Calculations on a freestanding ZrO2 membrane with (101) faces and 8 cation layers, derived from the polar oIII polymorph (Pca2_1) (polar axis c, with 4 H2O taken up on each face per 37 Å² cell) with one-shot HSE06 on r²SCAN+rVV10 orbitals and geometries (remark: the same calculation in r2SCAN+rVV10 missed its lab check; includes the effect of the field from its faces' net charge; it may have no barrier to the lower form; only metastable) yield an average adsorption energy E_ads per H2O molecule, referenced to the clean slab (negative if favourable) of -1.162 eV.